Computed values

r2SCAN gives the (10-10) surface of Mg3Y3CuZn2 (space group P-62m) (12.8 Å film) an average DOS within approximately ±0.2 eV of the Fermi level of 0.939 states/eV per atom. LDA predicts that an I substitutional on Te in Cs2 Li1 Na1 Te2 (space group P-4m2, #115) (1-in-8 replacement) (remark: doubtful: it includes the strain energy of another functional's geometry) has a ΔE_sub of 0.44 eV.